DFT results

crystal	case	method	remark	d(F–W) [angstrom]	length of the hydrogen bond accepted from oxygen, measured between H and the acceptor [angstrom]	z − z(top heavy atom of the adsorbate-free surface) [angstrom]
(101)-oriented α-cristobalite SiO₂ with a single-silanol surface concentration of 4.9 × 10¹⁴ cm⁻²	F atom (in C2H5F4W; bonded to W; accepting an H bond from O; one of 3 alike) of the adsorbed product of the step O-WF5* + BEt3 → O-WEtF4* + BEt2F (earlier: WF6 binds at O-H and loses F as HF), adsorbed at a surface density of 0.61 × 10¹⁴ per cm²	r²SCAN+rVV10	the product may have lower forms	1.90	1.84	1.7